Computed values

crystal & space group & method & result \\
\hline
HfS$_{4}$Sr$_{2}$ & I$\bar{4}$2d, No. 122 & HSE & calculated E$_{gap}$ 2.26 eV \\
Ga$_{2}$O$_{6}$SiZn & P4$_{2}$/nmc, No. 137 & r²SCAN & mass per unit volume 5.37 g/cc; ΔE vs. competing phases 73 meV/atom; cohesive energy E$_{c}$ 5.13 eV/atom \\
Fe$_{15}$Pd & Pm$\bar{3}$m, No. 221 & r²SCAN & maximum on-site magnetic moment 2.88 μB; saturation magnetisation μ_0M_s 2.48 T; magnitude of the spin polarization at the Fermi level 65 %; energy change from FM to the most stable non-FM ordering 166 meV per magnetic atom \\
TaNbOs6Ir2 & C2 & r²SCAN & mass per unit volume 20.29 g/cc; ΔE vs. competing phases 78 meV/atom; cohesive energy E$_{c}$ 7.88 eV/atom; DOS(E$_{F}$) 0.60 per eV per atom \\